Calculated properties

Formula & Space group & Case & Theory & Average outward breathing displacement of the defect's nearest neighbours [Å] & max. displacement of host atoms [Å] \\
\hline
trigonal CdHg₅Te₆ & P3m1 & neutral Hg-site vacancy (V_Hg) (site 1 of 5), 36-site supercell & r2SCAN & -0.231 & 0.309 \\